Computed values

Calculations on La8As3NTe4 (R-3m) with r2SCAN+rVV10 yield a R at λ = 450 nm of 27 %, a R at λ = 550 nm of 28 %, a R at λ = 633 nm of 22 % and a R at λ = 650 nm of 21 %. With r²SCAN, we obtain for BaZn2In2 (I4/mmm) a R at λ = 450 nm of 57 %, a R at λ = 550 nm of 57 %, a R at λ = 633 nm of 56 % and a R at λ = 650 nm of 55 %.